Al7BN8 (Cm, #8), lead on the aluminum site (Pb_Al), an ordered alloy, on the 4b site with 4 N neighbours at a mean 1.90 Å | DD-RSH-CAM | distance between Pb and its nearest neighbor N in the -3 charge state 2.19 angstrom | displacement of Pb from the lattice site in charge state -3 0.20 angstrom
ScI3 adsorbed on Al/Sc-terminated Al3Sc(111) precovered with 10.3 Sc per nm², 1.16 nm² cell | optB88-vdW//rev-vdW-DF2 (remark: the same calculation in rev-vdW-DF2 missed its lab check on clean surfaces; an adsorbed state may be short-lived; it may split as it lands) | surface binding energy of the adsorbate, Eb (negative if bound) -4.48 eV | ΔΔE_ads vs. clean surface (positive = weaker binding) -0.83 eV
amorphous oxide of In and Ga in the atomic ratio 1:5, In atom (with a share of the trapped electrons; neighbours O at 2.09, 2.20 and 2.21 Å; nearest metal In at 2.80 Å; 2.71 Å from the defect) at interstitial H (charge -1; as a hydroxyl; nearest metals Ga at 2.3 Å, Ga at 2.6 Å, In at 2.7 Å, Ga at 2.8 Å and Ga at 3.1 Å) | HSE06 on r2SCAN geometries (remark: such values missed their lab check, which had only other elements; a learned potential made the glass; metals trap two of the electrons, and in HSE06 such forms are almost never as stable as charge +1) | C_Q(¹¹⁵In) -326 MHz | EFG asymmetry parameter η 0.30
an interstitial N2 molecule in amorphous In-Ga-Zn oxide (In:Ga:Zn = 2:2:1) | DD-PBE0 (remark: a learned potential made the glass; not checked against measurements; a lower hop is often missed; one hop doesn't show how mobile it is; the sites that gave a value needn't be typical) | standard deviation of the lowest single-hop N2 migration barrier over void-adjacent sites in charge state 0 0.54 eV
zinc blende InP (F-43m, #216), indium self-interstitial (In_i), net spin 1 μB at charge +2 and 0 μB at charge +1 | DD-r2SCAN + one-dimensional multiphonon theory with HSE06 coupling (remark: other routes probably dominate; such values missed their lab check badly, and real capture can be far faster) | electron capture cross-section σn at 300 K via direct multiphonon emission, defect charge q = +2 before capture 1.1e-17 cm²
orthorhombic-phase Hf0.5Zr0.5O2 with TiN(111) top and bottom electrodes and 5.6 O atoms added per nm², O vacancy (3.9 Å into the orthorhombic Hf0.5Zr0.5O2 from the electrode's outer plane that the polarization points towards; nearest its centre are Hf at 1.9 Å, Zr at 2.0 Å and Hf at 2.1 Å) in a stack | PBEsol on r2SCAN geometries (remark: atoms' shifts narrowly missed their lab check; one small model of the interface; the oxide has a head-to-head domain wall) | initial-state Hf 4f binding energy shift due to the defect, for a single atom 1.9 Å from the defect centre 0.03 eV | initial-state Zr 3d binding energy shift due to the defect, for a single atom 2.0 Å from the defect centre -0.21 eV | initial-state Hf 4f binding energy shift due to the defect, for a single atom 2.1 Å from the defect centre -0.33 eV | initial-state O 1s binding energy shift due to the defect, for a single atom 2.3 Å from the defect centre 0.21 eV | change in O 1s binding energy on introducing the defect (initial-state model, single atom, lower in value of 2 kinds of site 2.5 Å from the defect centre) 0.06 eV | defect-induced O 1s BE shift without final-state effects (one atom 2.5 Å from the defect center, higher signed value of the 2 site types there) 0.31 eV
hydroxyl-terminated hexagonal La2O3(0001) with a surface OH density of 10.0 nm⁻², reaction O-H* + TaCl5 → O-TaCl4* + HCl (first ligand exchange), 1.20 nm² cell | RPBE//r2SCAN+rVV10 (remark: not checked against measurements; other bonds change too) | adsorption energy before reaction, E(adsorbed) − E(separated) -2.04 eV
interstitial H defect near the interface between SiO2 and Si(001) under a 1.5% tensile biaxial strain, 5.5 Å into the amorphous SiO2 from interface 1, bonded to 1 O at charge +1, bonded to 1 Si at charge -1 | TASK (remark: one site in one model; one charge is only metastable; its depth differs with its charge; the same calculation in HSE06 missed its lab check) | thermodynamic charge-state transition energy (0/-1) from the top of the silicon valence band -0.16 eV
the aqueous conversion of [Mg(C4H3O6)(H2O)4]⁻ (octahedral, singlet, ligand bound by 1 alcohol O and 1 alcohol OH, protonated at coordinated alcohol O) to [Mg(C4H4O6)(OH)(H2O)2]⁻ (octahedral, singlet, ligand bound by 1 alcohol OH and 2 carboxyl O, protonated at alcohol O and coordinated alcohol O), balanced by liquid water; ligand, in any protonation state: L-tartrate | ωB97M-V/SMD//B3LYP-D4 with no outer waters (remark: not checked against measurements) | standard ΔG at 25 °C -10.3 kJ/mol
reaction Co(Me-amd)2* + O* → Co(Me-amd)* + CH3NC(CH3)(O)NCH3* on Co(0001), Me-amd: N,N'-dimethylacetamidinate | rev-vdW-DF2 (remark: this method missed its lab check; the saddle has no imaginary mode on a rigid slab; the barrier may be too low, as DFT didn't follow the whole path; DFT didn't follow the whole path) | reaction barrier referenced to the separately adsorbed reactants 2.21 eV
reaction Ir(MeCp)(cod)* → Ir(cyclo[CH2CH2CHCHCH2CHCHCH])(MeCp)* + H* on Ir(100), cod: 1,5-cyclooctadiene | r2SCAN+rVV10//rev-vdW-DF2 (remark: the same calculation in rev-vdW-DF2 missed its lab check) | transition-state energy relative to the adsorbed reactant 0.59 eV | ETS − E(gas-phase reactant) -1.51 eV
monoclinic HfO2 (P21/c), S on O's site next to a vacancy of O, charge -1, spin 1/2, on the O site with 3 Hf at a mean 2.08 Å and the O site with 3 Hf at a mean 2.08 Å, about C1 symmetry, nucleus: S with 4 Hf at 2.37 to 3.03 Å and 1 O at 2.72 Å, part of the defect, 2.37 Å from the atom with the most spin | PBEsol on HSE06 geometries (remark: this charge is never the stable one; the isotropic part lacks core polarization) | ³³S hfcc a_iso -1.59 MHz | uniaxial hyperfine constant (A∥ − a)/2 of sulfur-33 1.03 MHz
ZnO (P63mc), wurtzite structure, in biaxial tension in (10-10), equal strains in the plane, free along its normal | DFT-r2SCAN (remark: past the first instability in r2SCAN) | in-plane normal stress along [-12-10] at maximum stress (tension positive) 18.6 GPa | in-plane normal stress perpendicular to [-12-10] at maximum stress (tension positive) 26.1 GPa | shortest Zn–O bond length at peak stress among bonds present in the unstrained crystal 2 angstrom | maximum Zn–O bond length at peak stress (bonds as defined in the unstrained crystal) 2.22 angstrom
InAlP2 (P-4m2), I on P's site | DD-RSH-CAM | distance between I and its nearest neighbor Al in the +2 charge state 2.80 angstrom | displacement of I from the lattice site in charge state +2 0.03 angstrom | distance between I and its nearest neighbor Al in the 0 charge state 2.78 angstrom | displacement of I from the lattice site in charge state 0 0.26 angstrom
rhombohedral LaAlO3 (R-3c), interstitial Si, in the lowest form on its migration path | DFT-PBEsol (remark: rough, as the host's stress is far from linear; depends on the cell's size; a rival form or path lies close; not checked against measurements) | relaxation volume in charge state 0 21.6 Å3
the aqueous half-reaction [Ru(NH3)5(H2O)2]⁴⁺ + e⁻ ⇌ [Ru(NH3)5(H2O)]³⁺ + H2O | ωB97M-V/SMD//B3LYP-D4 with no outer waters and a literature proton hydration energy (remark: this method missed its lab check; the method's mean absolute error on like measurements is 0.49 V) | standard reduction potential vs. SHE 2.85 V